DFT results

When a single Cr atom adsorbed at a close-packed step of Ag(100) is calculated with transition-state theory on RPBE with r2SCAN+rVV10's prefactor (remark: the same calculation in r2SCAN+rVV10 missed its lab check on barriers), the rate per path of descending the step by a hop (25 °C) is 940 s⁻¹, the rate per path of descending the step by a hop (100 °C) is 80000 s⁻¹, the rate per path of descending the step by a hop (250 °C) is 1.3e+07 s⁻¹ and the rate per path of descending the step by a hop (400 °C) is 2.1e+08 s⁻¹.

When a single Zn atom adsorbed at an A-type, square-microfaceted step of Pd(111) is calculated with transition-state theory on PBEsol (remark: the same calculation in r2SCAN+rVV10 missed its lab check on barriers), the rate per path of descending the step by a hop (25 °C) is 1.1e+06 s⁻¹, the rate per path of descending the step by a hop (100 °C) is 2e+07 s⁻¹, the rate per path of descending the step by a hop (250 °C) is 5.7e+08 s⁻¹ and the rate per path of descending the step by a hop (400 °C) is 3.7e+09 s⁻¹.

When a single Bi adatom at a close-packed step of Ta(110) is calculated with transition-state theory on RPBE with PBEsol's prefactor (remark: the same calculation in r2SCAN+rVV10 missed its lab check on barriers), the rate per path of descending the step by a hop (25 °C) is 0.32 s⁻¹, the rate per path of descending the step by a hop (100 °C) is 110 s⁻¹, the rate per path of descending the step by a hop (250 °C) is 87000 s⁻¹ and the rate per path of descending the step by a hop (400 °C) is 3.5e+06 s⁻¹.

We ran transition-state theory on r2SCAN+rVV10 with PBEsol's prefactor on one adsorbed magnesium atom at a step with a triangular microfacet (B type) on the (111) surface of rhodium (remark: this method missed its lab check on barriers; the slab's magnetism may be an artefact) and found that its rate per path of descending the step by a hop (25 °C) is 95 s⁻¹, its rate per path of descending the step by a hop (100 °C) is 12000 s⁻¹, its rate per path of descending the step by a hop (250 °C) is 3e+06 s⁻¹ and its rate per path of descending the step by a hop (400 °C) is 6.5e+07 s⁻¹.

When a single Sn adatom at an A step (with a square microfacet) of Cu(111) is calculated with transition-state theory on r2SCAN+rVV10 (remark: this method missed its lab check on barriers), the rate per path of descending the step by a hop (25 °C) is 1700 s⁻¹, the rate per path of descending the step by a hop (100 °C) is 100000 s⁻¹, the rate per path of descending the step by a hop (250 °C) is 1.1e+07 s⁻¹ and the rate per path of descending the step by a hop (400 °C) is 1.4e+08 s⁻¹.

We ran transition-state theory on PBEsol with r2SCAN+rVV10's prefactor on a single Pd atom adsorbed at a close-packed step of Ir(100) (remark: the same calculation in r2SCAN+rVV10 missed its lab check on barriers) and found that its rate per path of descending the step by a hop (25 °C) is 7.4e-08 s⁻¹, its rate per path of descending the step by a hop (100 °C) is 0.00065 s⁻¹, its rate per path of descending the step by a hop (250 °C) is 20 s⁻¹ and its rate per path of descending the step by a hop (400 °C) is 6300 s⁻¹.

We ran transition-state theory on RPBE on a single Cr atom adsorbed at an A-type, square-microfaceted step of Co(0001) (remark: the same calculation in r2SCAN+rVV10 missed its lab check on barriers; functionals disagree on its spin) and found that its rate per path of descending the step by a hop (25 °C) is 60000 s⁻¹, its rate per path of descending the step by a hop (100 °C) is 1.9e+06 s⁻¹, its rate per path of descending the step by a hop (250 °C) is 9.5e+07 s⁻¹ and its rate per path of descending the step by a hop (400 °C) is 8.4e+08 s⁻¹.